Simulation summary

## OsKRbO₂F₄ in Cm, pressurized to 12 GPa
hybrid DFT (HSE06) results
lattice constant a: 9.340 Å
lattice constant b: 5.742 Å
lattice constant c: 4.360 Å
density: 6.005 g/cm³
mean distance to the nearest neighbour: 2.033 Å
shortest distance from K to its first shell of neighbours: 2.625 Å

## SnSc₄Te₄ in C2/m
DFT-PBEsol results
density of states within about 0.2 eV of the Fermi level: 0.218 states/eV per atom

## HgF in I4/mmm, pressurized to 1 GPa
r2SCAN+D3(BJ) results
remark: doubtful: two programs disagree under rev-vdW-DF2
theoretical band gap: 1.35 eV

## Ni5FeCo4 in P4/mmm
DFT (r2SCAN) results
volume: 11.0 Å³ per atom

## ordered MgGeP₁.₅As₀.₅ in C2
DFT-PBEsol results
remark: doubtful
mean electronic relative permittivity: 10.29
long-wavelength refractive index (mean over directions): 3.208

## Ni₂SrSiGe in I4mm
DFT-PBEsol results
volume: 16.7 Å³ per atom

## AlPdLu in Pnma, uniaxially strained by -1.5% along [001]
DFT (r2SCAN) results
volume: 18.8 Å³ per atom

## Ga₆Zn₆Fe in C2/m
DFT (LDA) results
density of states within about 0.4 eV of the Fermi level: 0.468 states/eV per atom
spin polarisation near the Fermi level: -7.77 %
largest spin moment on one atom: 0.327 μB